Crystal  Symmetry  System  Method  Remark  Result
GeH4 + SiHCl3 → GeH3SiCl3 + H2 silylation transition state in the gas phase  -  singlet-state reaction  ωB97X-D3(BJ)  -  Ge-H distance (breaking bond) 1.86 Å; Ge-H Mayer bond order (breaking bond) 0.25; H-Si distance (breaking bond) 1.63 Å; H-Si Mayer bond order (breaking bond) 0.54; Ge-Si distance (forming bond) 2.65 Å; Ge-Si Mayer bond order (forming bond) 0.56
alpha-MoO3  Pnma  B-for-Mo substitution (BMo)  r2SCAN+rVV10 with HSE06 band edges  the host's gap is unsure; the carriers probably lie mostly on the host's atoms  transition level above valence band (+2/+1) 0.63 eV; transition level below conduction band (+2/+1) 2.62 eV; transition level above valence band (+1/0) 2.00 eV; transition level below conduction band (+1/0) 1.25 eV; transition level above valence band (0/-1) 2.46 eV; transition level below conduction band (0/-1) 0.79 eV
gaseous FeF3  -  name: iron trifluoride  G0W0@ωB97X-D3(BJ)//ωB97X-D3(BJ)  not checked against measurements  binding energy of occupied level 7 (counted from the highest, with levels of like energy grouped) 16.2 eV; binding energy of occupied level 8 (counted from the highest, with levels of like energy grouped) 16.2 eV; binding energy of occupied level 9 (counted from the highest, with levels of like energy grouped) 16.6 eV; binding energy of occupied level 10 (counted from the highest, with levels of like energy grouped) 18.8 eV; binding energy of occupied level 11 (counted from the highest, with levels of like energy grouped) 19.1 eV; binding energy of occupied level 12 (counted from the highest, with levels of like energy grouped) 36.0 eV
wurtzite GaN  -  Ca–Be defect pair (CaGa–BeGa), spin magnetic moments of 1 and 0 μB in charge states +1 and 0, respectively  DD-r2SCAN  from an extrapolated curve; such values missed their lab check  relaxation energy (charge +1, from the geometry of charge 0) 0.97 eV; Huang Rhys factor (charge +1, from the geometry of charge 0) 19
reaction Mo(CH2CHCH2)Cp(CO)2(g) + 16/3 O3(g) → Mo(s) + 8 CO2(g) + 2 CO(g) + 5 H2(g)  -  -  r2SCAN+rVV10//rev-vdW-DF2  this method missed its lab check, putting depositions too far uphill  electronic reaction energy -38.74 eV; reaction free energy with each gas at 1 bar (200 °C) -44.80 eV; reaction free energy with each gas at 1 bar (300 °C) -45.91 eV; reaction free energy with each gas at 1 bar (400 °C) -47.02 eV
NiGa  Pm-3m  cleavage on the (111) plane, with a stepped cut in a cell of 4.07 × 7.05 Å  r2SCAN+rVV10 on r2SCAN geometries  not checked against measurements  relaxed work of separation (both faces together, for the lowest structure found in r2SCAN) 3.51 J/m²
aqueous cleavage of the Si-N bond of Si(OSi(OH)3)(OH)2-NHSiH3 (a cluster model of nitride with silica on it) by HF with H3PO4  -  reactants plus 3 explicit H2O, preformed etchant complex conc. 1 M, associative mechanism  PBE0-D3(BJ)/SMD//B3LYP-D4  this method missed its lab check; the change with temperature is unreliable; ωB97M-V's Si-N barriers are far below those from measured etch rates  log10 of the Eyring rate per bond in s⁻¹ (80 °C, 1 mol/L of preassociated etchant) 7.8; log10 of the Eyring rate per bond in s⁻¹ (160 °C, 1 mol/L of preassociated etchant) 6.5
conversion of cyclo[CH(SiCl2)CHCHCHCH](ads) to Cp(ads) and SiCl2(ads) on HfSi(210) terminated by silicon (cell setting b < c < a)  -  -  rev-vdW-DF2  -  Si-C distance in the transition state (breaking bond) 2.96 Å; magnitude of the transition state's imaginary frequency (rigid slab) 46 cm-1; net Bader charge on the adsorbate in the transition state -1.12 e; zero-point correction to the forward barrier -0.03 eV
amorphous Ga-Zn mixed oxide with a molar Ga-to-Zn ratio of 1:2  -  O atom (bonded to 3 Ga at 1.84 to 1.96 Å), defect-free, melt-quenched sample 4  r2SCAN with semicore states  such values missed their lab check; a learned potential made the glass  quadrupole coupling C_Q of ¹⁷O 3.97 MHz
CuCl(110)  -  reaction Cu(dmae)* → Cu vacancy + Cu(dmae)(g) (dmae = 2-dimethylaminoethoxide) at a top Cu atom (originally bonded to 3 Cl), periodic surface cell, 1.60 nm² in area  r2SCAN+rVV10  not checked against measurements; the whole slab distorted, so it may not be the real surface  desorption energy of the etch product 3.61 eV
monoclinic HfO2  P21/c  Si on Hf's site next to Zr on Hf's site, charge -1, C1 symmetry  HSE06 at r2SCAN's lattice  -  mean distance from Si to 3 O neighbours (for the defect's Si) 1.674 Å
baddeleyite (O2Zr)  -  Mo-for-Zr substitution (MoZr), charge -1, spin 3/2, about C1 symmetry, nucleus: O with 3 Zr at 2.13 to 2.26 Å and 1 Mo at 2.22 Å, 2.22 Å from the atom with the most spin  HSE06  -  principal ¹⁷O hyperfine value (smallest in size) -0.84 MHz; principal ¹⁷O hyperfine value (middle in size) -4.61 MHz; principal ¹⁷O hyperfine value (largest in size) -5.14 MHz; core-polarization part of the isotropic ¹⁷O hyperfine coupling 1.07 MHz